Calculated properties

- Y2InSbO7 in No. 74: DFT-r2SCAN shear elastic modulus 94.8 GPa, modulus of elasticity in tension 242 GPa, Poisson's ratio 0.27, crystal density 6.18 g/cm3, modulus of hydrostatic compression 177 GPa, elastic anisotropy (universal index) 0.06